PBEsol predicts that a (11-20) slab of hexagonal Ba-Ir-Cu-Zn compound Ba4IrCuZn2 [No. 187] (8.9 Å thick film) has a γ_surf of 0.58 J/m2.
PBEsol gives a (11-20) slab of trigonal AsHgSb [No. 156] (21.8 Å thick film) a D(E) averaged from about 0.2 eV below to about 0.2 eV above E_F of 0.274 states/eV per atom.
vdW-DF-cx predicts that Cd(In) (site 4 of 4) in trigonal As3Ga2In4Sb3 [No. 156] (on 1 of 12 sublattice sites) has a calculated E_gap (HOMO-LUMO) of 0.000 eV.
r2SCAN+D3(BJ) predicts that Hf substituting for Ta in 1T-TaS2 [P-3m1] (1 in 9) has an energy of substitution of -1.56 eV.
PET-OMat-S (machine-learned potential) gives a (001) slab of cubic palladium phosphide sulfide [No. 198] (14.5 Å thick film) a γ_surf of 0.35 J/m2.
r2SCAN gives a (100) slab of orthorhombic AgN2NaO4 [No. 43] (5.8 Å thick film) (remark: doubtful: it includes the strain energy of another functional's geometry) a γ_surf of 0.20 J/m2.
WC predicts that a (100) surface slab of AgAsFLa (thickness: approx. 8 Å, indexing: ordered cell, substitution: Br for outermost F) has a work function Φ of 4.23 eV.
r2SCAN-L gives a two-dimensional structure of monoclinic F2H2Sn [No. 4] (thickness 1 layer) an ionization potential (IP) of 6.19 eV.
optPBE-vdW gives monoclinic PtS4Sn2Te4Ti [No. 8] an atomic volume of 27.5 Å³/atom.
rVV10 predicts that a two-dimensional structure of monoclinic vanadium tin platinum sulfide (VSnPtS6) [No. 8] (thickness 1 layer) has a largest atomic spin magnetic moment of 0.994 Bohr magnetons.
r2SCAN+SOC gives the (110) surface of SrGeF6 [Fm-3m] (8.9 Å film) an ionization potential (IP) of 8.12 eV.
HSE06 gives Se(O) in zircon-type scandium vanadate (on 1 of 24 sublattice sites) an energy of substitution of 4.87 eV.